DFT results

With r²SCAN-D4//ωB97X-D3(BJ), we obtain for gaseous Pd(OH)(Me-amd)⁺ (doublet, cation of: (N,N'-dimethylacetamidinato)(hydroxo)palladium) an E_elec(S = 3/2) − E_elec(S = 1/2) of 0.62 eV.
Calculations on gaseous CoCp(C2Me2)(CO)⁺ (doublet, cation of: (2-butyne)(carbonyl)(cyclopentadienyl)cobalt) with ωB97M-V//ωB97X-D3(BJ) yield an E_elec(S = 3/2) − E_elec(S = 1/2) of 0.48 eV.